Relaxed structures from a DFT study of these cases:
- an O vacancy with added H near the interface of SiO2 on the polar faces of 4H-SiC
- an O vacancy near the interface of SiO2 on the polar faces of 4H-SiC

They can include metastable forms and reference structures, such as a clean host or a free molecule. Learned potentials proposed many of the starting structures, and made any amorphous part.

A periodic cell (C91H9O62Si120, charge +3), relaxed in r2SCAN:
282
Lattice="11.0972 0 0 -0.4268 11.089 0 -0.8096 0.6209 25.9901" pbc="T T T"
C 4.068 4.621 0.515
C 4.932 1.625 0.65
C 3.18 7.613 0.633
C 7.965 1.025 0.735
C 0.976 5.289 0.727
C 6.162 6.849 0.705
C 8.274 9.019 0.686
C 10.854 0.099 0.761
C 1.889 2.369 0.761
C 10.015 3.04 0.785
C 7.038 3.876 0.782
C 9.185 6.052 0.824
C 0.185 8.274 0.804
C 5.311 9.803 0.779
C 2.321 10.544 0.755
Si 3.628 2.886 1.232
Si 2.759 5.841 1.165
Si 6.599 2.161 1.34
Si 5.745 5.116 1.294
Si 7.856 7.31 1.344
Si 4.885 8.072 1.329
Si 1.899 8.803 1.335
Si 7.038 10.308 1.266
Si 1.463 0.647 1.369
Si 0.608 3.566 1.377
Si 8.741 4.303 1.392
Si -0.222 6.571 1.433
Si 9.983 9.486 1.365
Si 4.037 11.028 1.351
Si 9.637 1.351 1.49
C 2.754 5.827 3.133
C 6.599 2.135 3.238
C 3.622 2.883 3.169
C 5.734 5.095 3.202
C 7.88 7.304 3.238
C 4.883 8.056 3.222
C 1.907 8.788 3.233
C 7.038 10.295 3.197
C 4.039 11.02 3.24
C 1.471 0.653 3.259
C 9.605 1.373 3.333
C 0.621 3.594 3.266
C 8.739 4.339 3.273
C -0.219 6.555 3.294
C 10.001 9.505 3.258
Si 3.187 1.161 3.843
Si 5.314 3.37 3.834
Si 2.341 4.109 3.815
Si 7.443 5.578 3.85
Si 4.453 6.323 3.817
Si 1.498 7.056 3.844
Si 6.597 8.554 3.83
Si 6.174 0.414 3.852
Si 0.213 1.88 3.912
Si 8.302 2.615 3.886
Si 10.448 4.827 3.889
Si 9.585 7.788 3.88
Si 3.609 9.29 3.853
Si 0.622 10.01 3.866
Si 8.73 10.737 3.891
C 5.316 3.362 5.75
C 2.341 4.106 5.744
C 4.459 6.321 5.737
C 6.596 8.545 5.746
C 6.173 0.403 5.761
C 3.186 1.153 5.758
C 0.203 1.88 5.802
C 8.301 2.615 5.784
C 10.445 4.832 5.785
C 7.447 5.577 5.76
C 1.492 7.055 5.756
C 9.588 7.79 5.777
C 3.609 9.286 5.761
C 0.625 10.012 5.773
C 8.729 10.742 5.788
Si 1.486 0.649 6.388
Si 9.585 1.383 6.385
Si 6.589 2.125 6.374
Si 3.614 2.872 6.369
Si 0.637 3.608 6.381
Si 8.732 4.342 6.371
Si 5.735 5.087 6.355
Si 2.763 5.826 6.367
Si -0.218 6.562 6.37
Si 7.873 7.307 6.358
Si 4.886 8.049 6.354
Si 1.908 8.781 6.376
Si 10.017 9.516 6.382
Si 7.018 10.261 6.379
Si 4.038 11.009 6.374
C 1.484 0.649 8.294
C 9.584 1.383 8.288
C 6.588 2.119 8.287
C 3.614 2.864 8.283
C 0.636 3.605 8.29
C 8.736 4.338 8.277
C 5.736 5.084 8.269
C 2.759 5.824 8.28
C -0.219 6.563 8.277
C 7.874 7.307 8.264
C 4.884 8.048 8.264
C 1.905 8.78 8.287
C 10.018 9.52 8.284
C 7.016 10.263 8.288
C 4.037 11.005 8.288
Si 9.164 6.073 8.85
Si 7.877 0.897 8.902
Si 4.883 1.634 8.924
Si 1.916 2.375 8.91
Si 10.028 3.1 8.881
Si 7.018 3.844 8.86
Si 4.024 4.585 8.89
Si 1.057 5.328 8.901
Si 6.158 6.819 8.86
Si 3.184 7.549 8.901
Si 0.198 8.287 8.898
Si 8.306 9.036 8.873
Si 5.307 9.768 8.901
Si 2.336 10.504 8.907
Si -0.653 11.246 8.896
C 7.881 0.897 10.831
C 1.92 2.376 10.827
C 10.034 3.089 10.814
C 7.023 3.841 10.773
C 4.014 4.582 10.812
C 1.053 5.321 10.824
C 9.159 6.066 10.758
C 6.156 6.819 10.77
C 3.182 7.551 10.823
C 0.187 8.282 10.818
C 8.306 9.043 10.785
C 5.305 9.768 10.823
C 2.333 10.504 10.813
C -0.653 11.249 10.806
C 4.883 1.634 10.876
Si 8.748 4.326 11.269
Si 5.724 5.08 11.31
Si 7.874 7.316 11.3
Si 1.487 0.65 11.414
Si 9.596 1.367 11.432
Si 6.602 2.128 11.433
Si 0.646 3.591 11.436
Si 2.756 5.833 11.446
Si -0.234 6.545 11.391
Si 4.882 8.05 11.44
Si 1.897 8.788 11.427
Si 10.014 9.534 11.403
Si 7.011 10.254 11.407
Si 3.603 2.875 11.498
Si 4.021 10.981 11.477
C 8.664 4.387 13.2
C 5.709 5.077 13.214
C 7.878 7.329 13.233
C 1.487 0.653 13.277
C -0.265 6.521 13.318
C 1.868 8.792 13.313
C 9.998 9.539 13.326
C 7.006 10.245 13.311
C 9.608 1.37 13.425
C 6.612 2.135 13.384
C 0.625 3.573 13.366
Si 7.384 5.631 13.446
C 2.759 5.848 13.363
C 4.893 8.043 13.388
C 4.02 10.967 13.428
C 3.602 2.901 13.486
Si 10.434 4.782 13.846
Si 9.6 7.788 13.825
Si 6.16 0.384 13.937
Si 8.343 2.634 13.877
Si 4.487 6.311 13.923
Si 1.442 7.08 13.933
Si 6.604 8.518 13.94
Si 0.625 10.042 13.933
Si 8.684 10.728 13.914
Si 3.164 1.128 14.001
Si 0.258 1.839 14.019
Si 5.354 3.387 13.972
Si 3.546 9.21 14.044
Si 2.281 4.176 14.062
C 9.052 4.06 14.873
H 1.258 7.137 15.379
O 4.811 6.139 15.521
O 9.527 7.89 15.454
O 2.966 1.001 15.628
O 5.655 3.649 15.567
H 8.453 4.632 15.591
O 6.964 8.412 15.574
O 3.347 8.922 15.647
O 0.622 10.227 15.574
O 5.869 11.46 15.568
O 0.45 1.67 15.653
O 1.973 4.477 15.659
O 8.392 10.492 15.726
Si 8.434 8.808 16.184
Si 1.52 0.562 16.275
Si 5.228 4.907 16.514
Si 7 11.238 16.668
Si 2.442 5.105 17.105
O 2.531 6.721 17.085
Si 3.146 8.225 17.121
O 7.997 1.537 17.177
O 3.92 4.51 17.349
O 6.346 5.333 17.585
O 4.65 8.189 17.715
O 8.867 8.838 17.696
O 6.52 10.166 17.738
O 1.281 11.491 17.862
O 2.135 9.069 18.049
O 10.313 1.483 18.258
O 1.552 4.566 18.336
O 8.862 3.738 18.412
Si 8.85 2.114 18.459
O 9.149 6.41 18.641
Si 5.774 8.945 18.575
H -0.086 1.79 18.853
O 6.909 7.876 18.991
Si 8.532 7.869 18.965
Si 1.555 10.287 18.955
Si 6.02 5.068 19.201
O 5.64 3.502 19.268
O 3.111 2.705 19.43
Si 8.854 5.015 19.429
O 5.112 1.022 19.668
Si 1.949 3.772 19.712
H 4.961 5.941 19.703
O 0.145 10.01 19.688
O 8.142 1.545 19.794
O 5.094 9.543 19.88
Si 4.617 2.52 20.02
O 7.38 5.226 20.054
O 2.644 10.592 20.118
O 0.617 2.979 20.218
O 9.147 8.53 20.27
Si 4.228 10.773 20.453
O 9.904 4.811 20.617
Si -0.961 9.688 20.833
O 2.444 4.774 20.895
O 9.221 10.964 21.22
Si 8.693 1.185 21.283
Si -0.428 3.58 21.341
H 4.617 2.756 21.469
O 9.629 2.433 21.728
O 1.03 6.748 21.785
O 4.606 10.885 22.011
O -0.239 9.07 22.132
O 7.394 1.034 22.236
Si 1.667 5.322 22.219
O 0.474 4.227 22.525
Si 0.176 7.67 22.808
Si 5.654 11.578 23.046
O 9.951 6.808 23.219
O 2.552 5.576 23.538
O 5.229 1.556 23.873
O 8.847 4.445 24.09
O 1.127 7.932 24.091
O 4.073 3.691 24.208
O 6.148 10.596 24.209
O 9.785 2.027 24.317
O 5.103 5.965 24.328
O 3.947 8.161 24.269
O 6.694 8.216 24.285
O 2.417 10.11 24.332
O 8.701 10.381 24.32
O 0.003 11.211 24.332
O 2.617 1.572 24.366
Si 9.587 5.867 24.48
Si 3.692 5.173 24.623
Si 4.063 2.2 24.758
Si 5.334 7.493 24.824
Si 2.457 8.555 24.774
Si 7.312 9.659 24.812
Si 1.506 11.301 24.897
Si 9.639 11.616 24.885
Si 8.809 3.11 25.044
O 7.464 2.112 25.325
O -0.091 5.655 25.287
O 8.541 6.737 25.367
H 1.001 3.003 25.655
H 6.265 4.489 25.677
H -0.643 8.845 25.698
H 4.474 10.434 25.675

A periodic cell (C91H9O62Si120, charge +3), relaxed in r2SCAN:
282
Lattice="11.0972 0 0 -0.4268 11.089 0 -0.8096 0.6209 25.9901" pbc="T T T"
C 4.064 4.631 0.517
C 3.176 7.627 0.642
C 8.242 9.054 0.623
C 10.845 0.119 0.747
C 7.96 1.041 0.727
C 4.921 1.641 0.651
C 0.971 5.304 0.725
C 6.15 6.859 0.699
C 2.314 10.554 0.746
C 1.885 2.382 0.757
C 10.011 3.061 0.778
C 7.034 3.889 0.775
C 9.172 6.071 0.82
C 0.174 8.29 0.789
C 5.307 9.82 0.76
Si 3.62 2.897 1.245
Si 2.754 5.853 1.174
Si 6.595 2.175 1.338
Si 5.742 5.128 1.301
Si 7.846 7.338 1.323
Si 4.881 8.088 1.333
Si 1.888 8.816 1.34
Si 9.964 9.503 1.339
Si 7.029 10.326 1.266
Si 1.457 0.658 1.369
Si 0.606 3.579 1.381
Si 8.734 4.321 1.396
Si -0.23 6.587 1.43
Si 4.03 11.039 1.35
Si 9.63 1.368 1.488
C 2.752 5.835 3.128
C 6.597 2.142 3.229
C 3.62 2.89 3.169
C 5.732 5.104 3.199
C 7.876 7.321 3.217
C 4.881 8.067 3.217
C 1.903 8.797 3.229
C 9.992 9.514 3.236
C 7.034 10.304 3.186
C 4.035 11.026 3.234
C 1.469 0.659 3.253
C 9.604 1.382 3.326
C 0.621 3.602 3.262
C 8.737 4.348 3.267
C -0.222 6.565 3.286
Si 3.185 1.167 3.85
Si 5.313 3.377 3.838
Si 2.342 4.117 3.82
Si 7.442 5.591 3.845
Si 4.451 6.333 3.819
Si 1.497 7.063 3.846
Si 6.594 8.563 3.83
Si 6.171 0.419 3.852
Si 0.213 1.886 3.913
Si 8.3 2.623 3.885
Si 10.448 4.836 3.888
Si 9.581 7.799 3.875
Si 3.606 9.297 3.858
Si 0.615 10.016 3.865
Si 8.727 10.743 3.886
C 5.319 3.364 5.746
C 2.348 4.11 5.739
C 7.449 5.582 5.745
C 4.459 6.327 5.731
C 6.595 8.549 5.737
C 6.173 0.401 5.754
C 3.189 1.155 5.762
C 0.207 1.882 5.796
C 8.302 2.616 5.773
C 10.45 4.835 5.774
C 1.499 7.058 5.751
C 9.589 7.793 5.768
C 3.611 9.287 5.762
C 0.624 10.014 5.772
C 8.729 10.739 5.777
Si 1.487 0.651 6.396
Si 9.586 1.379 6.378
Si 6.591 2.121 6.37
Si 3.619 2.876 6.38
Si 0.646 3.612 6.377
Si 8.734 4.345 6.366
Si 5.736 5.095 6.353
Si 2.768 5.828 6.378
Si -0.21 6.564 6.366
Si 7.871 7.311 6.356
Si 4.889 8.049 6.364
Si 1.911 8.782 6.384
Si 10.016 9.516 6.39
Si 7.02 10.26 6.385
Si 4.041 11.008 6.383
C 5.736 5.089 8.25
C 7.872 7.308 8.245
C 1.489 0.648 8.304
C 9.588 1.369 8.265
C 6.591 2.105 8.267
C 3.623 2.863 8.295
C 0.654 3.606 8.27
C 8.742 4.336 8.258
C 2.769 5.82 8.291
C -0.202 6.563 8.258
C 4.894 8.039 8.275
C 1.915 8.777 8.294
C 10.021 9.515 8.29
C 7.021 10.255 8.292
C 4.042 10.996 8.297
Si 10.05 3.085 8.847
Si 7.004 3.838 8.833
Si 9.175 6.091 8.825
Si 7.884 0.892 8.9
Si 4.892 1.626 8.929
Si 1.92 2.378 8.923
Si 4.045 4.585 8.914
Si 1.063 5.324 8.908
Si 6.173 6.805 8.884
Si 3.196 7.542 8.916
Si 0.206 8.281 8.904
Si 8.308 9.02 8.89
Si 5.315 9.756 8.915
Si 2.34 10.5 8.92
Si -0.652 11.244 8.903
C 10.066 3.068 10.729
C 7.002 3.823 10.698
C 9.181 6.09 10.688
C 7.891 0.886 10.83
C 4.054 4.579 10.843
C 1.065 5.314 10.839
C 6.179 6.794 10.803
C 3.201 7.536 10.843
C 0.202 8.274 10.822
C 8.311 9.011 10.801
C 5.316 9.744 10.845
C 2.336 10.496 10.835
C -0.653 11.248 10.82
C 4.894 1.616 10.877
C 1.923 2.381 10.855
Si 8.748 4.328 11.105
Si 1.486 0.651 11.427
Si 9.597 1.397 11.428
Si 6.621 2.136 11.423
Si 5.786 5.058 11.399
Si -0.239 6.532 11.403
Si 7.899 7.263 11.377
Si 1.91 8.767 11.435
Si 10.017 9.521 11.395
Si 7.033 10.234 11.409
Si 3.622 2.868 11.495
Si 0.621 3.594 11.46
Si 2.777 5.81 11.459
Si 4.91 8.013 11.468
Si 4.035 10.966 11.48
C 8.764 4.311 12.839
C 1.487 0.65 13.318
C 5.837 5.032 13.313
C -0.258 6.504 13.33
C 7.925 7.229 13.294
C 1.892 8.756 13.333
C 10.011 9.543 13.318
C 7.031 10.212 13.322
C 6.647 2.136 13.359
C 2.795 5.813 13.386
C 4.042 10.94 13.447
C 9.587 1.422 13.477
C 3.615 2.878 13.493
C 0.585 3.595 13.462
C 4.93 7.983 13.456
Si 7.657 5.403 13.81
Si 9.615 7.777 13.832
Si 6.202 0.393 13.9
Si 8.364 2.859 13.881
Si 10.213 4.768 13.873
Si 1.445 7.028 13.937
Si 0.635 10.007 13.899
Si 8.707 10.757 13.864
Si 3.188 1.114 13.985
Si 0.228 1.851 14.014
Si 5.388 3.347 13.966
Si 2.288 4.146 14.045
Si 4.553 6.216 13.961
Si 6.673 8.448 13.951
Si 3.579 9.165 14.054
C 8.732 4.379 15.168
H 1.328 7.064 15.407
O 6.327 0.424 15.547
O 9.601 7.958 15.477
O 2.974 1.008 15.639
O 5.63 3.469 15.641
O 4.714 5.932 15.63
O 7.005 8.431 15.62
O 0.649 10.167 15.558
O 0.394 1.622 15.744
O 2.134 4.408 15.71
O 3.365 8.87 15.681
O 8.438 10.541 15.742
Si 1.548 0.485 16.213
Si 8.48 8.838 16.185
H 8.709 4.427 16.256
Si 5.259 4.73 16.553
Si 7.082 11.299 16.572
H -0.318 1.949 17.005
O 8.039 1.634 17.122
Si 2.501 5.053 17.124
O 2.798 6.629 17.25
Si 3.203 8.229 17.161
O 3.948 4.084 17.52
O 8.894 8.887 17.717
O 6.635 10.287 17.704
O 6.191 5.247 17.758
O 4.672 8.368 17.818
O 1.173 11.472 17.814
O 10.392 2.032 17.982
O 2.109 9.028 18.061
O 1.493 4.659 18.313
Si 8.755 2.266 18.416
O 8.632 3.844 18.63
Si 5.82 9.176 18.582
H -0.066 2.343 18.671
O 9.007 6.492 18.75
Si 1.549 10.304 18.906
O 4.93 1.41 19.026
Si 4.275 2.88 18.962
Si 8.505 8.008 19.017
O 6.885 8.08 19.106
O 2.767 2.708 19.415
Si 5.825 5.341 19.383
Si 8.66 5.169 19.604
O 8.398 1.417 19.706
Si 1.745 3.916 19.738
H 4.85 6.378 19.687
O 0.205 10.039 19.747
O 5.206 3.875 19.766
O 5.198 10.021 19.782
O 2.689 10.836 19.919
O 0.358 3.198 20.147
Si 4.232 11.252 20.14
O 7.19 5.407 20.22
O 9.159 8.648 20.314
O 9.707 4.987 20.794
O 2.374 4.822 20.899
Si -0.899 9.741 20.902
Si 8.773 1.216 21.302
O 9.358 11.055 21.326
Si -0.573 3.745 21.421
O 9.55 2.548 21.749
O 4.57 11.589 21.667
O 1.011 6.787 21.801
O 7.429 1.15 22.16
O -0.204 9.102 22.19
Si 1.647 5.378 22.264
O 0.447 4.282 22.543
Si 6.063 0.659 22.919
Si 0.167 7.69 22.859
O 9.934 6.832 23.228
O 2.557 5.603 23.547
O 5.27 1.587 23.941
O 6.091 10.536 23.87
O 8.861 4.452 24.063
O 1.122 7.914 24.132
O 4.029 3.696 24.187
O 2.628 1.555 24.346
O 9.813 2.062 24.301
O 5.099 5.966 24.321
O 3.931 8.155 24.263
O 6.667 8.23 24.274
O 2.394 10.103 24.313
O 8.635 10.466 24.275
O -0.012 11.212 24.326
Si 9.572 5.88 24.491
Si 3.692 5.178 24.645
Si 7.236 9.721 24.72
Si 4.05 2.215 24.774
Si 5.321 7.496 24.828
Si 2.455 8.56 24.797
Si 1.494 11.299 24.895
Si 9.627 11.644 24.879
Si 8.823 3.126 25.044
O 7.497 2.098 25.31
O -0.102 5.672 25.281
O 8.506 6.728 25.359
H 1 3.015 25.651
H 6.266 4.506 25.67
H -0.645 8.855 25.685
H 4.469 10.451 25.653

A periodic cell (C91H9O62Si120, charge +2, net moment 1 μB), relaxed in r2SCAN:
282
Lattice="11.0972 0 0 -0.4268 11.089 0 -0.8096 0.6209 25.9901" pbc="T T T"
C 4.074 4.638 0.507
C 4.939 1.64 0.645
C 3.186 7.63 0.628
C 7.97 1.043 0.73
C 0.983 5.305 0.723
C 6.167 6.866 0.698
C 8.277 9.041 0.673
C 2.328 10.561 0.746
C 10.86 0.119 0.752
C 1.896 2.386 0.753
C 10.023 3.058 0.776
C 7.043 3.893 0.773
C 9.191 6.071 0.812
C 0.191 8.293 0.793
C 5.317 9.822 0.769
Si 3.634 2.902 1.233
Si 2.765 5.857 1.168
Si 6.606 2.179 1.341
Si 5.751 5.133 1.295
Si 7.862 7.33 1.339
Si 4.89 8.091 1.329
Si 1.904 8.821 1.336
Si 7.042 10.327 1.267
Si 1.47 0.664 1.369
Si 0.616 3.582 1.378
Si 8.746 4.322 1.388
Si -0.216 6.589 1.428
Si 9.988 9.505 1.361
Si 4.043 11.045 1.352
Si 9.642 1.37 1.489
C 2.758 5.846 3.123
C 6.602 2.153 3.231
C 3.627 2.901 3.161
C 5.737 5.114 3.194
C 7.884 7.325 3.226
C 4.886 8.077 3.214
C 1.911 8.808 3.226
C 10.005 9.525 3.248
C 7.041 10.314 3.187
C 4.042 11.038 3.235
C 1.476 0.671 3.253
C 9.61 1.391 3.325
C 0.626 3.612 3.259
C 8.744 4.358 3.261
C -0.214 6.575 3.284
Si 3.191 1.181 3.849
Si 5.317 3.389 3.836
Si 2.347 4.129 3.816
Si 7.446 5.599 3.847
Si 4.455 6.345 3.817
Si 1.503 7.076 3.845
Si 6.599 8.574 3.83
Si 6.177 0.431 3.853
Si 0.218 1.898 3.913
Si 8.305 2.635 3.884
Si 10.453 4.847 3.886
Si 9.589 7.808 3.879
Si 3.612 9.31 3.858
Si 0.624 10.029 3.87
Si 8.733 10.754 3.89
C 5.317 3.382 5.743
C 2.347 4.128 5.734
C 7.448 5.598 5.744
C 4.458 6.346 5.727
C 1.498 7.077 5.747
C 6.595 8.568 5.735
C 6.173 0.419 5.752
C 3.188 1.175 5.758
C 0.206 1.9 5.794
C 8.302 2.633 5.77
C 10.449 4.853 5.771
C 9.59 7.811 5.768
C 3.611 9.307 5.759
C 0.625 10.033 5.772
C 8.729 10.758 5.777
Si 1.485 0.671 6.398
Si 9.584 1.398 6.381
Si 6.59 2.14 6.371
Si 3.616 2.895 6.38
Si 0.644 3.631 6.377
Si 8.733 4.363 6.367
Si 5.734 5.113 6.353
Si 2.767 5.847 6.376
Si -0.211 6.583 6.367
Si 7.87 7.33 6.355
Si 4.888 8.069 6.363
Si 1.91 8.802 6.385
Si 10.015 9.536 6.391
Si 7.019 10.28 6.387
Si 4.039 11.029 6.383
C 5.729 5.114 8.245
C 7.865 7.335 8.24
C 1.481 0.675 8.301
C 9.58 1.395 8.265
C 6.584 2.131 8.263
C 3.614 2.89 8.29
C 0.646 3.631 8.266
C 8.735 4.36 8.254
C 2.761 5.846 8.284
C -0.209 6.588 8.254
C 4.887 8.067 8.268
C 1.907 8.804 8.289
C 10.014 9.542 8.287
C 7.016 10.283 8.29
C 4.034 11.025 8.291
Si 6.995 3.863 8.833
Si 9.166 6.116 8.822
Si 7.876 0.921 8.907
Si 4.884 1.657 8.932
Si 1.912 2.405 8.926
Si 10.042 3.11 8.85
Si 4.035 4.613 8.913
Si 1.056 5.349 8.908
Si 6.165 6.833 8.88
Si 3.187 7.57 8.912
Si 0.197 8.308 8.903
Si 8.3 9.048 8.892
Si 5.307 9.787 8.912
Si 2.332 10.529 8.919
Si -0.661 11.271 8.908
C 10.051 3.097 10.727
C 6.986 3.854 10.693
C 9.165 6.119 10.679
C 7.876 0.923 10.836
C 1.907 2.413 10.849
C 4.037 4.614 10.833
C 1.052 5.344 10.831
C 6.165 6.831 10.787
C 3.186 7.572 10.829
C 0.186 8.307 10.815
C 8.298 9.045 10.799
C 5.304 9.786 10.831
C 2.324 10.533 10.825
C -0.667 11.28 10.822
C 4.879 1.656 10.874
Si 8.731 4.357 11.106
Si 1.472 0.686 11.431
Si 9.583 1.429 11.444
Si 6.602 2.174 11.441
Si 5.769 5.095 11.39
Si -0.256 6.562 11.395
Si 7.882 7.295 11.371
Si 1.894 8.806 11.426
Si 10.003 9.555 11.403
Si 7.018 10.27 11.413
Si 3.603 2.908 11.503
Si 0.604 3.624 11.465
Si 2.763 5.847 11.457
Si 4.895 8.057 11.452
Si 4.022 11.008 11.476
C 8.741 4.34 12.836
C 1.469 0.688 13.315
C 5.814 5.081 13.282
C -0.281 6.537 13.305
C 7.905 7.264 13.279
C 1.872 8.805 13.311
C 9.993 9.578 13.328
C 7.012 10.252 13.322
C 6.616 2.182 13.385
C 0.559 3.628 13.447
C 2.78 5.862 13.375
C 4.909 8.048 13.407
C 4.024 10.991 13.426
C 9.568 1.455 13.497
C 3.583 2.927 13.485
Si 7.629 5.437 13.801
Si 9.596 7.806 13.822
Si 6.177 0.431 13.915
Si 8.34 2.898 13.896
Si 10.191 4.801 13.867
Si 4.549 6.292 13.935
Si 1.422 7.076 13.913
Si 6.647 8.483 13.936
Si 0.621 10.05 13.912
Si 8.681 10.788 13.888
Si 3.169 1.161 13.983
Si 0.217 1.886 14.036
Si 5.348 3.417 13.981
Si 3.559 9.222 14.028
Si 2.25 4.202 14.056
C 8.707 4.424 15.165
H 1.258 7.149 15.362
O 9.578 7.959 15.466
O 6.282 0.397 15.563
O 2.973 1.033 15.63
O 5.533 3.622 15.622
O 4.8 6.159 15.572
O 6.973 8.435 15.602
O 3.342 8.977 15.649
O 0.643 10.212 15.57
O 2.01 4.49 15.682
O 0.403 1.652 15.75
O 8.384 10.522 15.768
Si 1.559 0.527 16.241
Si 8.447 8.824 16.179
H 8.675 4.477 16.25
Si 5.21 4.916 16.542
Si 6.998 11.232 16.625
O 8.013 1.553 17.149
H -0.338 1.938 17.136
Si 2.428 5.168 17.096
O 2.507 6.779 17.11
Si 3.143 8.274 17.103
O 3.898 4.585 17.442
O 6.288 5.28 17.693
O 4.64 8.237 17.716
O 8.847 8.86 17.712
O 1.64 0.427 17.848
O 6.498 10.242 17.769
O 10.385 1.923 18.088
O 2.149 9.125 18.058
O 1.514 4.617 18.321
Si 8.726 2.199 18.431
O 8.656 3.783 18.558
Si 5.738 9.017 18.581
O 9.052 6.438 18.718
H -0.083 2.295 18.79
Si 4.555 2.427 18.928
Si 1.536 10.327 18.948
Si 8.482 7.928 18.987
O 6.866 7.958 19.041
O 2.981 2.616 19.34
Si 5.878 5.149 19.305
Si 8.703 5.095 19.548
O 5.13 1.087 19.633
O 5.424 3.623 19.592
O 8.342 1.374 19.729
Si 1.929 3.78 19.658
H 4.865 6.113 19.718
O 0.126 10.037 19.681
O 5.028 9.61 19.876
O 0.517 3.04 20.107
O 2.607 10.707 20.104
O 7.242 5.314 20.175
O 9.124 8.575 20.292
Si 4.193 10.871 20.432
O 9.807 4.853 20.682
O 2.457 4.707 20.875
Si -0.932 9.677 20.859
Si 8.743 1.146 21.305
Si -0.473 3.617 21.324
O 9.301 10.96 21.334
O 9.607 2.452 21.7
O 1.051 6.702 21.759
O 4.575 10.978 21.986
O -0.171 9.03 22.112
O 7.396 1.035 22.174
Si 1.696 5.284 22.199
O 0.493 4.19 22.482
Si 0.217 7.629 22.799
Si 5.655 11.614 23.021
O 9.977 6.792 23.202
O 2.567 5.55 23.516
O 5.263 1.6 23.864
O 8.861 4.452 24.075
O 1.167 7.894 24.075
O 4.089 3.703 24.209
O 6.156 10.608 24.156
O 2.647 1.57 24.349
O 9.785 2.039 24.296
O 5.106 5.984 24.316
O 3.958 8.181 24.262
O 6.699 8.235 24.278
O 2.398 10.108 24.315
O 8.704 10.403 24.31
O 0.011 11.238 24.32
Si 9.596 5.874 24.479
Si 3.704 5.182 24.626
Si 4.082 2.214 24.759
Si 5.341 7.509 24.824
Si 2.468 8.561 24.776
Si 7.313 9.682 24.802
Si 1.513 11.313 24.894
Si 9.647 11.634 24.883
Si 8.817 3.123 25.042
O 7.476 2.124 25.317
O -0.082 5.666 25.28
O 8.547 6.75 25.351
H 1.007 3.019 25.648
H 6.269 4.505 25.669
H -0.637 8.864 25.687
H 4.478 10.452 25.665
